Computed values

Formula & Space group & Method & Magnetic moment [μB per atom] \\
\hline
lead monoiodide & P$\bar{3}$m1, No. 164 & rev-vdW-DF2 & 0.00 \\
PdSiS & Pca21 & r²SCAN+rVV10 & 0.00 \\
RhSCl & P6$_3$mc, No. 186 & r²SCAN & 0.00 \\
GaBeBO$_4$ & I$\bar{4}$, No. 82 & HSE06 & 0.00 \\
sodium chromite & I4$_1$/amd, No. 141 & r²SCAN+U+rVV10 & 0.00 \\
OsLu$_2$CF$_2$ & Immm, No. 71 & r²SCAN+rVV10 & 0.00 \\
AgCaI$_3$ & R$\bar{3}$c, No. 167 & r²SCAN+rVV10 & 0.00 \\
TaSr$_2$SbO$_6$ & R$\bar{3}$, No. 148 & r²SCAN & 0.00 \\
SnNaS & P$\bar{3}$m1, No. 164 & r²SCAN+rVV10 & 0.00 \\
Sn$_2$Na$_2$O$_3$ & R32, No. 155 & HSE06 & 0.00 \\
lead metavanadate & P$\bar{3}$, No. 147 & r²SCAN & 0.00 \\
CsI$_3$Br$_3$ & P1, No. 1 & r²SCAN+rVV10 & 0.00 \\
CeTi2Si2 & I4/mmm & PBE & 0.00 \\
yttrium orthoaluminate & P6$_3$cm, No. 185 & r²SCAN & 0.00 \\
AlHgCuBr$_6$ & C2, No. 5 & r²SCAN+D4 & 0.00 \\
Zn$_2$PoO$_3$F$_2$ & P$\bar{1}$, No. 2 & r²SCAN+rVV10 & 0.00 \\